{"compound": "a-SiO2 (4.1 OH/nm²)", "system": "reaction O-H* + Ru(PhEt)(Et-chd) → O-Ru(PhEt)(Et-chd·H)* (Ru(PhEt)(Et-chd) = (1-ethyl-1,4-cyclohexadiene)(ethylbenzene)ruthenium) at a full inhibitor layer of acetic acid (bound by AcOH + OH* → C2H3O2* + H2O; 3.4 per nm²), less one molecule per cell,, A = 1.45 nm² per cell", "method": "r²SCAN+rVV10", "remark": "not checked against measurements; a spectator ligand has slipped on or left its metal; an unconfirmed saddle; crowded by its periodic images; one patch of a glass that a learned potential made; the slab has a lower form", "activation barrier from the adsorbed state [eV]": 1.72}
{"compound": "Si(100) (2×1) reconstructed surface with every dimer atom capped by one H", "system": "reaction SiH4 → SiH3* + H* (opening one of the surface's Si-Si bonds), A = 1.18 nm² per cell", "method": "ωB97M-V//r²SCAN+rVV10", "remark": "r2SCAN+rVV10 missed its lab check on barriers", "activation barrier from the adsorbed state [eV]": 2.48, "transition-state energy relative to the separated reactants [eV]": 2.21}